{"compound": "(30-31)-oriented GdFeNi4 surface", "space_group": "P-6m2", "method": "r²SCAN", "surface formation energy [J m-2]": 2.0}
{"compound": "Ta5Ga2C3", "space_group": "R-3m", "system": "(01-12) surface", "method": "r²SCAN", "surface formation energy [J m-2]": 2.1}
{"compound": "zinc-blende CdS", "space_group": "F-43m", "system": "(331) surface", "method": "r2SCAN+rVV10", "surface formation energy [J m-2]": 0.7}
{"compound": "(121)-oriented perovskite HoGaO3 surface", "method": "r²SCAN", "surface formation energy [J m-2]": 1.5}
{"compound": "Ag8Ga7AlSe8S8", "space_group": "P1", "system": "(101) surface", "method": "r²SCAN", "surface formation energy [J m-2]": 0.4}
{"compound": "(100)-oriented Fe5Al3 surface", "space_group": "Im-3m", "method": "r²SCAN", "surface formation energy [J m-2]": 2.0}
{"compound": "(11-20)-oriented zeta-Cu10Sb3 surface", "method": "r²SCAN", "surface formation energy [J m-2]": 0.7}
{"compound": "(112)-oriented Cu15CdGa4 surface", "space_group": "P4/mmm", "method": "PBEsol", "surface formation energy [J m-2]": 1.5}
{"compound": "Cd2Sn2Sb3As", "space_group": "C2", "system": "(31-1) surface", "method": "r²SCAN", "surface formation energy [J m-2]": 0.4}
{"compound": "(001)-oriented La4Al3O10 surface", "space_group": "I4/mmm", "method": "r²SCAN", "surface formation energy [J m-2]": 0.9}
{"compound": "NiOsSb6", "space_group": "C2/m", "system": "(110) surface, no spin", "method": "PBEsol", "surface formation energy [J m-2]": 1.0}
{"compound": "Gd3AlTa12O36", "space_group": "Cm", "system": "(010) surface", "method": "r²SCAN", "surface formation energy [J m-2]": 0.9}
{"compound": "(01-13)-oriented Mg5NbRh6 surface", "space_group": "P-3m1", "method": "r²SCAN", "surface formation energy [J m-2]": 1.9}
{"compound": "(110)-oriented CdSb2O6 surface", "space_group": "P4_2/mnm", "method": "r²SCAN", "surface formation energy [J m-2]": 1.1}
{"compound": "(11-1)-oriented Ba8Sr7CaBi8In8O48 surface", "space_group": "P1", "method": "r²SCAN", "surface formation energy [J m-2]": 1.2}
{"compound": "(031)-oriented Li3Sr2Ge5 surface", "space_group": "Ibam", "method": "r²SCAN", "surface formation energy [J m-2]": 0.6}
{"compound": "(10-14)-oriented ScZrMnCo3 surface", "space_group": "R3m", "method": "r²SCAN", "surface formation energy [J m-2]": 2.2}
{"compound": "(010)-oriented TiSnO4 surface", "space_group": "Cmmm", "method": "r2SCAN+U+rVV10", "surface formation energy [J m-2]": 1.3}
{"compound": "(041)-oriented Hf3Pd3Al2 surface", "space_group": "Cmcm", "method": "r²SCAN", "surface formation energy [J m-2]": 1.7}
{"compound": "(100)-oriented Co5Al6 surface", "space_group": "Immm", "method": "r²SCAN", "surface formation energy [J m-2]": 2.2}
{"compound": "PdZr15O32", "space_group": "P1", "system": "(210) surface", "method": "r²SCAN", "surface formation energy [J m-2]": 1.2}
{"compound": "(013)-oriented Y2Ni2Cu surface", "space_group": "Immm", "system": "spin-unpolarized", "method": "r²SCAN", "surface formation energy [J m-2]": 1.3}
{"compound": "(12-32)-oriented rhombohedral B13C2 surface", "method": "r²SCAN", "surface formation energy [J m-2]": 3.0}
{"compound": "(11-23)-oriented Zn2Al3CrO8 surface", "space_group": "R-3m", "method": "r²SCAN", "surface formation energy [J m-2]": 1.9}
{"compound": "Ti4TaIr", "space_group": "C2/m", "system": "(010) surface", "method": "r²SCAN", "surface formation energy [J m-2]": 2.1}
{"compound": "SrIr4Ge6", "space_group": "I-42m", "system": "(001) surface", "method": "r²SCAN", "surface formation energy [J m-2]": 1.3}
{"compound": "(10-14)-oriented CaMgFe2Ti2(PO4)6 surface", "space_group": "R3", "method": "r2SCAN+U", "surface formation energy [J m-2]": 0.7}
{"compound": "(010)-oriented Mn2Al2Ge surface", "space_group": "C2/m", "method": "r²SCAN", "surface formation energy [J m-2]": 1.2}
{"compound": "(103)-oriented CuZn2InS4 surface", "space_group": "I-4", "method": "r²SCAN", "surface formation energy [J m-2]": 0.7}
{"compound": "(100)-oriented V6CoRh surface", "space_group": "Pm-3", "method": "r²SCAN", "surface formation energy [J m-2]": 3.0}
{"compound": "(331)-oriented CaYRuH6 surface", "space_group": "F-43m", "method": "r²SCAN", "surface formation energy [J m-2]": 0.8}
{"compound": "(011)-oriented Sr2CuGeSi2 surface", "space_group": "Fmmm", "method": "PBEsol", "surface formation energy [J m-2]": 1.0}